F-precovered Ir(211) (14.6 F per nm²) with adsorbed NH₃ (surface cell area 1.09 nm²) was studied in rev-vdW-DF2 (remark: this method missed its lab check on clean surfaces; the layer has a lower arrangement that the search missed), where its adsorbate binding energy (negative = attractive) equals -2.81 eV.
Within rev-vdW-DF2, CHOH adsorbed on the Hf/N termination of HfN(100) is found to have a Bader charge on the adsorbate (net) of -0.82 e, a work function change upon adsorption at one adsorbate per 1.03 nm² of -0.10 eV and a maximum harmonic vibrational wavenumber of the adsorbate of 3611 cm-1.
Within DFT-HSE06, an adatom of Pd on free-standing monolayer 1T-ZrS2 (remark: not checked against measurements) is found to have a binding energy of the free neutral atom to the sheet (positive if bound) of 2.98 eV.
the aqueous cleavage of the Si-Si bond of SiH3-SiH3 (a cluster model of silicon) by HF2⁻ (4 further explicit waters, etchant at 1 mol/L, associative path) was studied in LC-ωPBE-D3(BJ)/SMD//B3LYP-D4 (remark: this method missed its lab check; no saddle was found, so a constrained structure stands in for it), where its ΔG(TS2, Si–Si cleavage) vs. separated reactants at 25 °C equals 109.0 kJ mol⁻¹.
Within DFT-PBEsol, randomly placed Hf atoms on Al sites in RuAl (Pm-3m) (2.8 per 100 lattice sites, or 6% of the Al sites) is found to have an electronic density of states at the Fermi energy, N(EF) of 0.80 states/(eV atom).
Within ωB97M-V/C-PCM//B3LYP-D4 with no outer waters and a literature proton hydration energy, the aqueous equilibrium [B(H2PO4)(OH)2] ⇌ [B(HPO4)(OH)2]⁻ + H⁺ (ligand, in any protonation state: phosphate) (remark: the same calculation in ωB97M-V/SMD missed its lab check) is found to have a pK_a at 25 °C of -1.1.
Within r2SCAN on HSE06 geometries, a substitutional Be impurity at the C site in 4H-carborundum (P6₃mc) (4H polytype, charge -1, spin 1/2, on the quasi-cubic site of C, about Cs symmetry, nucleus: Si with 3 C at 1.90 to 1.91 Å and 1 Be at 1.97 Å, 1.97 Å from the atom with the most spin, mean of 2 alike) is found to have a spin density integrated over the atom's Voronoi cell of 0.003 electrons.
Within HSE06 on r2SCAN geometries, cadmium-doped c-BN (F-43m) (Cd on 6.25% of B sites, 5.3×10²¹ Cd atoms per cm³) (without spin-orbit coupling, periodic arrangement of neutral dopant atoms, undoped bulk r2SCAN cell dimensions) (remark: not checked against measurements; its carriers are neither clearly free nor bound; the valence band edge is ill-defined) is found to have a ΔE on doping, lowest split VBM level (majority spin) of -0.966 eV, a majority-spin VB edge spectral weight in the lowest split component of 41 %, a doping-induced energy shift of the second-lowest VBM sublevel, majority spin of 0.553 eV and a spectral weight of the second-lowest VBM-derived level (majority spin) of 45 %.